DFT results

Calculations on a Cl atom (bonded to Si; accepting an H bond from N; one of 2 alike) of intact adsorbed SiCl4 on β-Si3N4(0001) with 6.0 NH2 and 6.0 NH per nm² (coverage 0.67 per nm²) with HSE06 ΔSCF on r2SCAN+rVV10 geometries (remark: its lab check passed, but had no case like this) yield a Cl 2p3/2 binding energy (referenced to the vacuum level of the adsorbate-free surface, calibrated to one measured line) of 202.63 eV.